First-principles data

Crystal; Space group; System; Functional; Remark; Result
NbW3; P4/mmm; -; PET-OMAD-S (machine-learned potential); without LO-TO splitting; highest Γ-point phonon frequency 251 cm^-1
In₄Se₅S; #6; using the Sc₄Se₅S cell parameters; PBEsol; -; lowest optical phonon frequency at Γ (imaginary shown as negative) 34.86 cm^-1